We ran r2SCAN+D3(BJ) on a Te(I) center (3-fold site) in rhombohedral PtPbBi6I12 (R-3, rhombohedral) (1 in 24) and found that its ΔE_sub is 1.14 eV.
When the (110) surface of cubic ZrCo2Al (Fm-3m, cubic) (4.2 Å film) is calculated with PBEsol+DMFT, the maximum long-time d-shell magnetic moment in the paramagnetic phase is 0.168 μB, the maximum equal-time d-shell moment is 1.413 μB and the quasiparticle mass enhancement is 1.311.